Computed values

YTaN2 in R-3m by PBEsol (remark: without LO-TO splitting) → highest zone-center phonon 535 cm⁻¹
BaSrZn2SiSn in P3m1, No. 156 by MACE-MPA-0 (machine-learned potential) (remark: without LO-TO splitting) → highest zone-center phonon 197 cm⁻¹
GaCoRuMn in F-43m, No. 216 by PBEsol (remark: without LO-TO splitting) → highest zone-center phonon 250 cm⁻¹
Al5NiPt2Ru2 in P4/mmm, No. 123 by PBEsol (remark: without LO-TO splitting) → highest zone-center phonon 398 cm⁻¹
NiPdCo4 in P-6m2, No. 187 by PET-OMat-S (machine-learned potential) (remark: without LO-TO splitting) → highest zone-center phonon 293 cm⁻¹
FeHgO in C2/m by PBEsol (remark: without LO-TO splitting) → highest zone-center phonon 694 cm⁻¹
Pb4SSe2Te in C2/m, No. 12 by PBEsol (remark: without LO-TO splitting) → highest zone-center phonon 174 cm⁻¹
Ga3In2AsSb4 in R3m, No. 160 by PET-MAD-S 1.6 (machine-learned potential) (remark: without LO-TO splitting) → highest zone-center phonon 246 cm⁻¹